DFT results

According to DD-PBE0 on HSE06 geometries, an yttrium substitutional on aluminum paired with a missing aluminum atom (Y<sub>Al</sub>–V<sub>Al</sub>) in wurtzite AlN (charge 0, spin 3/2, about Cs symmetry, nucleus: Al with 4 N at 1.87 to 1.88 Å, 1.88 Å from the atom with the most spin, mean of 2 alike) (remark: the isotropic part lacks core polarization) has a ²⁷Al isotropic hyperfine coupling constant of -9.41 MHz and a ²⁷Al dipolar hyperfine coupling b (A<sub>∥</sub> = a<sub>iso</sub> + 2b) of 0.39 MHz. At the hybrid DFT (HSE06) level, Nb on Al's site in α-Al2O3 (space group R-3c) (charge +1, spin 1/2, about C1 symmetry, nucleus: Al with 6 O at 1.85 to 1.98 Å, 3.59 Å from the atom with the most spin) (remark: the isotropic part lacks core polarization) shows a ²⁷Al isotropic hyperfine coupling constant of 12.4 MHz and a ²⁷Al dipolar hyperfine coupling b (A<sub>∥</sub> = a<sub>iso</sub> + 2b) of 1.02 MHz.